{"compound": "wurtzite ZnO", "system": "complex formed by S replacing O and Na replacing Zn, lowest-energy configuration for each charge state", "method": "r²SCAN", "remark": "not checked against measurements", "lowest principal value of the elastic dipole tensor for q = +1, E_F = E_VBM (positive = expansive) [eV]": 10.9, "P_2 (principal elastic dipole components ordered P_1 ≤ P_2 ≤ P_3, positive = expansive), q = +1, E_F = E_VBM [eV]": 17.8, "maximum principal elastic dipole, charge +1, E_F − E_VBM = 0 (positive for expansion) [eV]": 20.5}
{"compound": "rutile TiO2", "space_group": "P42/mnm", "system": "Co on Ti's site, net spin 4 μB at charge -1 and 3 μB at charge -2", "method": "HISS + one-dimensional multiphonon theory with HSE06 coupling", "remark": "the spin is unsure; depends on the cell's size; depends on where the coupling is taken; such values missed their lab check badly, and real capture can be far faster", "σ_n (direct multiphonon, 300 K, q = -1) [cm²]": 3.2e-22}
{"compound": "amorphous phase of Hf2Si2O5N2", "system": "reaction Hf-O + HCl → Hf-Cl + H-O of one molecule with one Hf-O bond, at one 2.02 Å bond picked for a low transition state, with the attacked Hf bonded to 3 O and 2 N, and the leaving O to 1 Si and 1 Hf at an angle of 104° to the bond, in the product", "method": "r²SCAN+rVV10", "remark": "a learned potential made the glass; the attacked bond doesn't fully break", "atoms-in-molecules (AIM) charge on the Hf undergoing attack [e]": 2.52, "q_Bader(leaving O) [e]": -1.49, "q_Bader(Cl of the molecule) [e]": -0.71, "Bader charge of the transferred hydrogen [e]": 0.67}
{"compound": "m-HfO2 (space group P21/c) with substitutional Sc at 6.25% of cation sites and H at 3.12% of anion sites", "system": "zero external stress, random alloy modelled by one Hf30Sc2O62H2 SQS", "method": "HSE06 on r²SCAN+rVV10 geometries", "remark": "not checked against measurements", "HOMO offset relative to the polar orthorhombic Pca2_1 phase, with levels aligned at the anions [eV]": -0.03, "ΔE_C relative to the polar Pca21 phase (aligned at the anions) [eV]": -0.16}
{"compound": "amorphous HfO2 film on amorphous In2O3", "system": "O atom (bonded to 4 In at 2.10 to 2.17 Å; 3.0 Å from the defect's centre; 2.4 Å into the amorphous In2O3 from the interface) at an O vacancy with added N (charge -1; at the interface) in a stack", "method": "PBEsol ΔSCF on HSE06 geometries", "remark": "atoms' shifts narrowly missed their lab check; one small model of the interface", "defect-induced shift in the O 1s binding energy of the same atom [eV]": -0.22, "initial-state component of the O 1s CLS vs. the same atom in the defect-free cell [eV]": -0.22, "core-hole screening contribution to the O 1s shift with respect to the same atom in the absence of the defect [eV]": 0.00}
{"compound": "elementary step Si3H8* → SiH3SiHSiH3* + H* on the Si termination of NbSi2(10-12) at 9.1 nm⁻² Cl precoverage", "system": "lateral cell area: 1.53 nm²", "method": "harmonic transition-state theory on RPBE//rev-vdW-DF2", "remark": "the surface itself rearranges; an adsorbed state may be short-lived; it may split as it lands; the layer has a lower arrangement that the search missed; the barrier may be too high, as the path starts above the reactants' lowest state; the layer rearranges into a higher form than its reference, and a lower one may exist; the search may have missed a lower arrangement of the layer; may include a further rebuilding of the surface; the reactant is unbound in this method, so this means little", "log10 k_fwd (s⁻¹) at 200 °C": -16.7, "log10 k_fwd (s⁻¹) at 300 °C": -11.8, "log10 k_fwd (s⁻¹) at 400 °C": -8.3}
{"compound": "CH2CCH2* + O* -> CH2CCH* + OH* on Pt (111)", "method": "harmonic transition-state theory on rev-vdW-DF2", "remark": "this method missed its lab check on barriers", "log10 of the forward rate coefficient in s⁻¹ per surface site at 200 °C, for unit coverages of the reactants": 0.7, "log10 of the forward rate coefficient in s⁻¹ per surface site at 300 °C, for unit coverages of the reactants": 2.8, "log10 of the forward rate coefficient in s⁻¹ per surface site at 400 °C, for unit coverages of the reactants": 4.3, "lg(k_rev/s⁻¹) at 300 °C, site-normalised, unit coverages": 2.9}
{"compound": "underdense amorphous InGaZnO4 of density 5.24 g/cm³", "system": "O atom (bonded to 1 In and 2 Ga; 2.80 Å from the defect) at an O vacancy holding two H (charge 0; as two H on metals; the missing O was bonded to 1 In, 1 Ga and 1 Zn; nearest metals Ga at 1.7 Å, Zn at 2.0 Å, In at 2.6 Å, Zn at 3.0 Å and In at 3.6 Å)", "method": "LAK on r²SCAN geometries", "remark": "such values missed their lab check; a learned potential made the glass; includes a lasting rearrangement of the glass", "¹⁷O quadrupole coupling C_Q (eQV_zz/h) [MHz]": 5.09}
{"compound": "the reaction Ni(tmeda)Cl2* → NiCl2* + tmeda* on Al/Ni-terminated NiAl(110) precovered with 7.3 CH3 per nm²", "system": "1.64 nm² cell, tmeda: tetramethylethylenediamine", "method": "optB88-vdW//rev-vdW-DF2", "remark": "the same calculation in rev-vdW-DF2 missed its lab check on clean surfaces' barriers; the clean surface's value is doubtful; DFT didn't follow the whole path; it binds differently on the clean surface", "transition-state destabilization relative to the clean surface, both energies referenced to the gas (positive = less stable) [eV]": 0.84}
{"compound": "ordered Hf0.5Zr0.5O2", "space_group": "Pc", "system": "C replacing O, at an O site coordinated by 2 Hf and 2 Zr (mean distance 2.19 Å), magnetic moment 0 μB in charge state +2 and 1 μB in charge state +1, metastable configuration in charge state +1", "method": "DD-r²SCAN", "remark": "it has rearranged away from the named sites; one charge is never the lowest (negative U); the host also self-traps holes; such values missed their lab check", "FWHM at 0 K of the luminescence from hole capture by a centre of charge +1 [eV]": 0.50}
{"compound": "substitutional In on the Ta site in amorphous Ta50N32O18", "system": "avg. over sites", "method": "RPBE on r²SCAN geometries", "remark": "not checked against measurements; a learned potential made the glass; sites were chosen for an easy hop of the host's atom", "migration barrier into a neighboring Ta vacancy [eV]": 0.98}
{"compound": "fivefold-coordinated site on the α-AlF3 (01-12) surface", "system": "ligand transfer F* + SiHCl(CH3)2 → H* + SiFCl(CH3)2, which hands H to a top Al atom (originally bonded to 5 F), A = 1.92 nm² per surface cell", "method": "ωB97M-V//r²SCAN+rVV10", "remark": "r2SCAN+rVV10 missed its lab check on barriers; a lower path may exist", "E(TS) − E(adsorbed state) [eV]": 1.97, "E_TS relative to the separated reactants [eV]": 0.94, "reverse barrier from the adsorbed products [eV]": 0.12}